Calculated properties

Calculations on the etch step (*O)2SiF(OH) + HCl(g) → (*O)2SiClF + H2O(g) (HCl replacing OH) on amorphous SiO2 slab with an areal density of 4.1 OH per nm² (Si site, starting bonds (Å): F 1.59, O 1.59, O 1.61, O 1.63, cell 1.45 nm²) with rev-vdW-DF2//r2SCAN+rVV10 (remark: r2SCAN+rVV10 missed its lab check on barriers; one patch of a glass that a learned potential made; one site of one small amorphous model; the reference surface relaxed to a lower form; the surface is metastable, as it has a lower form) yield an E(TS) − E(adsorbed state) of 0.93 eV.